Computed values

Q: What does DFT-r2SCAN give for an ordered substitutional alloy with P occupying 1/8 of the N sites in AlN (aluminium nitride) (P63mc) (wurtzite structure, neutral Al8N7P cell of symmetry P3m1, in shear on (10-10) along [-12-10], other stresses relaxed)?
A: The strain along the plane normal under 21% shear is 2.9 %.

Q: What does DFT-r2SCAN give for Nb (columbium) (Im-3m) (in shear on (110) along [1-11], other stresses relaxed)?
A: The strain along the plane normal under 1.4% shear is -0.3 %.